Calculated properties

Q: What does PBE+D3(BJ) give for a neutral sulfur antisite on the tungsten site (S_W) in 3R-tungsten disulphide (36-atom host supercell)?
A: The average outward displacement of the defect's nearest neighbors is 0.039 Å and the maximum displacement of a host atom from its unrelaxed position is 0.083 Å.

Task: estimate the DFT (PBE) result for the D019 Mg0.75Cd0.25 (0001) surface (5.1 Å thick layer).
Answer: work function Φ 3.87 eV

Task: estimate the rev-vdW-DF2 result for Mo3Nb2 (space group I4/mmm).
Answer: DOS within ~0.2 eV of EF 0.547 states/eV per atom

Q: What does optB88-vdW give for a (11-20) film of AlBN2 (about 7 Å thick (on the ordered crystal's own axes), with Ga for the outermost Al)?
A: The E_vac − E_CBM is 3.46 eV.